First-principles data

We ran r2SCAN+D3(BJ) on the (112̄0) surface of hexagonal Sc₂N (P6₃mc, #186) (thickness t = 8.0 Å) and found that its electron work function is 3.10 eV. We ran DFT-PBEsol on tetragonal Sn₂Si₅C (I4̄, #82) and found that its E_form is 0.18 eV per atom. We ran DFT (r2SCAN) on monoclinic Ba₃Ag₂Sn₂ (C2/m, #12) and found that its shortest interatomic contact is 2.916 Å. When a zirconium-for-titanium substitution (Zr_Ti) (8-fold site) in hexagonal Ti₅NiSb₃ (P6₃/mcm, #193) (1-in-20 replacement) is calculated with DFT (r2SCAN), the cell parameter a is 8.176 Å, the unit cell dimension c is 5.453 Å, the doped-site bond distance d_avg, averaged over the 8 nearest neighbours is 2.890 Å and the change in cell volume per atom is 1.111 %.